Simulation summary

1. gaseous Rh(EtCp)(CO), name: carbonyl(ethylcyclopentadienyl)rhodium: PBE0-D3(BJ)//ωB97X-D3(BJ) (remark: not checked against measurements; lacks the spin-orbit correction) VDE of the anion 1.77 eV
2. gaseous HfFCl, name: chlorofluorohafnium: CCSD(T)//ωB97X-D3(BJ) (remark: not checked against measurements) VDE of the anion 1.36 eV